An O atom (bonded to 1 In and 2 Ga; 3.85 Å from the defect) at an O vacancy (charge +2; the missing O was bonded to 1 In and 2 Ga; nearest metals Ga at 2.1 Å, Ga at 2.2 Å, In at 2.9 Å, In at 3.3 Å and Ga at 3.4 Å) in amorphous InGaO_x (In/Ga = 1/2) was studied in r2SCAN (remark: such values missed their lab check; a learned potential made the glass), where its electric quadrupole coupling constant C_Q of the O-17 nucleus equals 5.59 MHz and its ηQ equals 0.49.
Within r2SCAN, a Ga atom (bonded to 4 O; to 5 O without the defect; 2.02 Å from the defect) at an O vacancy (charge 0; the missing O was bonded to 1 In and 2 Ga; nearest metals Ga at 1.3 Å, In at 1.9 Å, Ga at 2.0 Å, Zn at 3.3 Å and Ga at 3.4 Å) in amorphous multicomponent oxide with In, Ga and Zn cations in a mole ratio of 1:4:1 (remark: such values missed their lab check; a learned potential made the glass) is found to have a ⁷¹Ga C_Q of -22.2 MHz and a ηQ of 0.81.
a free-standing (111) film of 2 cation layers cut from polar orthorhombic (Pca21) HfO2 (polar axis c, 1×2 cell, with 1 × (O²⁻ added on the positive face and O²⁻ taken off on the negative face) per 90 Å² cell, faces named by its polarization as cut) was studied in r2SCAN+rVV10 (remark: not checked against measurements; the film left that phase as it relaxed, and what it became depends on the search), where its relative change in interlayer spacing from the bulk value for cation layers 1 and 2 (layer 1 at the positive face of the polarisation) equals 0.7 %.
A (0001) slab of SiC (P6_3mc) (wurtzite structure, 20.2 Å slab, relaxed in the 1×1 cell, cut between atomic planes 1.90 Å apart, with Si outermost on one side and C on the other, on the side cut with C outermost, for the C atom 2.38 Å below the outermost atom) was studied in r2SCAN (remark: may depend on the slab's thickness), where its outward relaxation relative to the bulk-terminated position equals -0.02 Å, its in-plane displacement from the bulk position equals 0.00 Å, its QTAIM atomic charge equals -2.69 e, its d_min(C-Si) equals 1.876 Å and its local magnetic moment equals 0.10 μB.
A defect pair of a substitutional Sn atom and a substitutional O atom in diamond (C) (charge -1, spin 1/2, about C1 symmetry, nucleus: C with 3 C at 1.48 to 1.54 Å and 1 Sn at 2.22 Å, 2.97 Å from the atom with the most spin) was studied in r2SCAN on HSE06 geometries, where its atomic spin population (Voronoi partitioning) equals 0.040 electrons.
Within ωB97M-V//ωB97X-D3(BJ), the gas-phase reaction TaF5 + PH3 → Ta(PH2)F4 + HF (remark: this method missed its lab check on activation energies; the saddle lies below the separated products) is found to have a Δ‡H at 298 K (singlet PES, referenced to separated reactants) of 116.7 kJ mol⁻¹.
Within RPBE, H2O2 on a (2×1)-O overlayer at threefold hollows on W(110), θ_O = 1/2 ML (coverage 0.88 per nm², reacted: split into 2 × OH (on W), 1 O-O bond opened) (remark: not checked against measurements; other products may be lower) is found to have an E_ads for reactive adsorption from the gas phase (negative if exothermic) of -4.69 eV.
Within HSE06 on r2SCAN+rVV10 geometries, monoclinic (P21/c) HfO2 with Sc on 3.12% of the cation sites and H on 1.56% of the anion sites (stress-free, one quasi-random Hf31ScO63H cell) (remark: not checked against measurements) is found to have an E − E_Pca2_1 of -71.6 meV per formula unit.
The etch step F2(g) → F (on a further Si and a further Si) + F (on the site's neighbour Si), with the surface's Si-Si parted (the first reaction of F2 near the Si-Si back bond of (*Si)2(*SiH)SiH; biaxially strained by -2%) on H/Si(100)-(2×1) with H-Si-Si-H dimers (1.14 nm² cell) was studied in RPBE//r2SCAN+rVV10 (remark: not checked against measurements), where its relative energy of the product (separated reactants = 0) equals -4.54 eV.
the gas-phase addition W((CH3)3CN)2(N(CH3)2)2 + SiH2Cl2 → W(SiH2ClNC(CH3)3)((CH3)3CN)(N(CH3)2)2Cl was studied in ωB97M-V//ωB97X-D3(BJ), where its κ_Eck at 100 °C for the highest-lying TS equals 1, its κ_Eck at 200 °C for the highest-lying TS equals 1, its κ_Eck at 300 °C for the highest-lying TS equals 1 and its κ_Eck at 400 °C for the highest-lying TS equals 1.
the reactant complex of the gas-phase ligand exchange Mo(CH2CHCH2)4 + Zn(C2H5)2 → Mo(CH2CHCH2)3(C2H5) + Zn(CH2CHCH2)(C2H5) (singlet) was studied in ωB97M-V//ωB97X-D3(BJ) (remark: not checked against measurements), where its H − H(separated reactants) at 298 K equals -23.8 kJ mol⁻¹.
HfO2 in the antipolar Pbca structure, dual-substituted on the cation sublattice with 3.12% Ca and 3.12% W (stress-free, one quasi-random Hf30CaWO64 cell) was studied in r2SCAN (remark: not checked against measurements), where its E − E_Pca2_1 equals -16.0 meV per formula unit.
Within LAK ΔSCF on r2SCAN geometries, an In atom (neighbours O at 2.10, 2.11, 2.15, 2.29 and 2.42 Å; H at 1.90 Å; nearest metal In at 3.15 Å; 1.9 Å from the defect) at an O vacancy holding two H (charge 0; as two H on metals; the missing O was bonded to 2 In and 2 Zn; nearest metals In at 2.2 Å, In at 2.2 Å, Zn at 2.4 Å, Zn at 3.1 Å and Zn at 3.1 Å) in amorphous multicomponent oxide with In, Ga and Zn cations in a mole ratio of 2:1:3 (remark: not checked against measurements; a learned potential made the glass) is found to have an In 3d core-level shift (CLS) from the mean In binding energy in the pristine film of -0.36 eV.
The reaction H(g) → H(surface) on initially bare ZrN(100), after adsorbing 4.8 H per nm² (0.84 nm² cell) was studied in r2SCAN+rVV10 (remark: not checked against measurements; a rebuilt layer, which a real surface needn't reach), where its average reaction energy from zero to this coverage equals -2.48 eV.
Within ωB97M-V/C-PCM//B3LYP-D4, the breaking of the Al-As bond in a cluster model of AlAs, Al(OH)2(H2O)-AsH2, on reaction with H3PO4 in the aqueous phase (3 further explicit waters, etchant at 1 mol/L, an alternative to the lowest path found, direct path with no adduct) (remark: this method missed its lab check; the metal has fewer neighbors than in many solids, so may react far more easily than its film; the metal may hold too few waters; ωB97M-V's barriers on metals are below measured ones) is found to have an overall free-energy barrier ΔG‡ (25 °C, largest climb from the reactants or any earlier minimum) of 43.3 kJ mol⁻¹.
Within a mean-field microkinetic model on rev-vdW-DF2 (worse than guessing on published processes), thermal ALD of MoSi2 on Mo/Si-terminated tetragonal MoSi2(110) from MoF6, then Si3H8 (doses: 10 Pa for 2 s then 100 Pa for 10 s, with 5 s purges) (remark: this model missed its lab check; some by-products' volatility is assumed; saturation is unsure, as dense layers rebuild the surface; by-products leave only because the model's crowding weakens their binding; self-limited growth; the amount may depend on the film's assumed reach) is found to have a net Mo loading per cycle at T = 200 °C of 2.2 atoms/nm², a net Si loading per cycle at T = 200 °C of 4.5 atoms/nm², a net Mo loading per cycle at T = 300 °C of 4.9 atoms/nm², a net Si loading per cycle at T = 300 °C of 9.8 atoms/nm², a net Mo loading per cycle at T = 400 °C of 9.8 atoms/nm² and a net Si loading per cycle at T = 400 °C of 20 atoms/nm².
Within HSE06, a defect pair of W on the In site and Li on the Zn site in InGaZnO4 (P2/m) (Ga and Zn ordered in rows, charge 0, spin 1, on the In site with 6 O at a mean 2.19 Å, about C1 symmetry, nucleus: In with 6 O at 2.14 to 2.23 Å, 3.33 Å from the atom with the most spin, mean of 2 alike) (remark: sensitive to the k-mesh; the isotropic part lacks core polarization) is found to have a smallest-magnitude principal value of the ¹¹⁵In hyperfine tensor of 225 MHz, an indium-115 hyperfine tensor eigenvalue with the second-largest absolute value of 226 MHz and a largest-magnitude principal value of the ¹¹⁵In hyperfine tensor of 233 MHz.
The band of the Mo-Cl stretch of Cl bonded to two Co and Mo (one mode per cell) at the reacting site after the step MoCl5 → MoCl4* + Cl* on bare Co(0001) (0.8 nm² cell) was studied in PBEsol (remark: not checked against measurements; the product may have lower forms), where its infrared intensity per cell for polarization perpendicular to the surface equals 0.1 km/mol.
Ti on the W site in 2H-WS2 (net spin 0 μB at charge 0 and 1 μB at charge -1) was studied in r2SCAN (remark: such energies were too low in their lab check), where its vertical emission energy for radiative electron capture at charge state 0 equals 1.00 eV, its Franck-Condon photoionization energy for electron release from charge -1 equals 1.01 eV, its vertical PL energy, valence band hole captured by the defect at q = -1 equals 0.08 eV and its Franck-Condon photoionization energy for hole release from charge 0 equals 0.09 eV.
A Zn atom (bonded to 4 O at 1.90 to 2.05 Å) in amorphous InZnO_x (In/Zn = 1/2) (defect-free, quenched sample 6) was studied in r2SCAN with semicore states (remark: such values missed their lab check; a learned potential made the glass), where its ⁶⁷Zn quadrupole coupling constant (C_Q) equals -20.9 MHz.
V_Si–4H near the a-SiO2/a-InGaZnO4 interface (1.8 Å into the amorphous SiO2 from interface 1) was studied in r2SCAN (remark: one site in one model; the same calculation in HSE06 missed its lab check), where its ε(+1/0) − E_VBM, a-InGaZnO4 equals 0.15 eV.
The O atom (of those within 4 Å) whose 1s level changes most at an O vacancy (charge +2) in amorphous InGaO_x (In/Ga = 1/5) was studied in HSE06 ΔSCF on r2SCAN geometries (remark: not checked against measurements; a learned potential made the glass; some sites aren't minima in HSE06; most sites include a lasting rearrangement of the glass), where its O 1s ΔBE spread (1σ over 38 sites) equals 0.66 eV.
Within transition-state theory on HSE06-D3(BJ)//r2SCAN+rVV10 with a ωB97M-V cluster correction, the reaction AsCl3(g) → AsCl2* + Cl* (dissociative adsorption) at the two atoms of one dimer (bare Ge and bare Ge) on 2×1-reconstructed Ge(001), otherwise H-terminated (2.56 nm² cell) (remark: r2SCAN+rVV10 missed its lab check on barriers; a barrierless path may exist) is found to have a log10 of the rate in s⁻¹ per unoccupied site for gas-phase reactant at 1 Torr crossing the barrier at 300 °C of 4.3, a log10 of the rate in s⁻¹ per unoccupied site for gas-phase reactant at 1 Torr crossing the barrier at 400 °C of 3.9, a log10 of the rate in s⁻¹ per unoccupied site for gas-phase reactant at 1 Torr crossing the barrier at 500 °C of 3.5, a log10 of the rate constant in s⁻¹ from the adsorbed state at 300 °C of 11.0, a log10 of the rate constant in s⁻¹ from the adsorbed state at 400 °C of 11.2 and a log10 of the rate constant in s⁻¹ from the adsorbed state at 500 °C of 11.4.
H interstitial in amorphous In-Ga-Mg-O (In:Ga:Mg = 1:1:1) (154-atom sample no. 6) was studied in DD-PBE0 + transition-state theory with r2SCAN prefactors (remark: a learned potential made the glass; the activation energy is too high, to judge by measurements on In-Ga-Zn oxides), where its log10 diffusion coefficient (cm²/s) of the defect with charge +1 at T = 100 °C equals -17.8, its log10 diffusion coefficient (cm²/s) of the defect with charge +1 at T = 200 °C equals -14.2, its log10 diffusion coefficient (cm²/s) of the defect with charge +1 at T = 300 °C equals -12.0 and its log10 diffusion coefficient (cm²/s) of the defect with charge +1 at T = 400 °C equals -10.4.